First-principles data

Formula & Symmetry & Case & Functional & Result \\
\hline
NbO₆Pb₂Zr & P4/mmm & ε_[001] = +1%, uniaxial & PBE & average volume per atom 14 Å^3/atom \\
MgSn5O6 & P4mm & - & HSE03 & calculated band-gap energy 1.0 eV \\
KLaTiNbO6 & F-43m & +0.8% uniaxial strain along [111] & PBE & density of states N(E) averaged over approximately EF ± 0.2 eV 0.199 states/eV per atom \\
GaInSSe & - & two-dimensional structure, +1.5% in-plane biaxial strain & HSE06 & CBM depth below vacuum 4.1 eV \\